Calculated properties

hydroxylated m-HfO2(-111) with terminal and bridging OH coverages of 2.3 and 2.3 nm⁻², surface Hf atom (bonded to 6 O, and to Cl of the adsorbate; 1.6 Å below the adsorbate-free surface's top heavy atom; one of 2 alike) beside intact adsorbed SOCl2, surface coverage 0.76 nm⁻² | r2SCAN ΔSCF on r2SCAN+rVV10 geometries (remark: its lab check passed, but had no case like this; partly dissociated, with a bond stretched by over 18%; at best metastable, as a reacted form is lower; less sure for a transition metal in a compound) | Hf 4f7/2 chemical shift referenced to the substrate's own Hf 4f7/2 line: 0.19 eV | initial-state contribution to the Hf 4f7/2 core-level shift relative to the substrate peak: 0.12 eV | final-state component of the Hf 4f7/2 CLS (referenced to the substrate line): 0.07 eV